Calculated properties

compound, symmetry, case, theory, remark, substitution energy [eV]
Ca3AsClBr2, P4/mmm, "Sb substituting for As, 1 in 4", PBEsol, -, 0.7
RhPt2ZnO6, Cmmm, "Pd substituting for Pt, 1 in 6", PET-OMat-S (machine-learned potential), -, 0.2
AlGa3In4Se8, P-42m, "In-site Hg, 1 in every 8 substituted", MACE-MPA-0 (machine-learned potential), -, 0.3
Pt2CuAl2, P4/mbm, "Fe substituting for Pt, 1 in 12", SOGGA, doubtful: it includes the strain energy of another functional's geometry, 1.7